- TiV₃C (1 0 3) in Pnma: DFT-r2SCAN E_surf 2.7 J/m²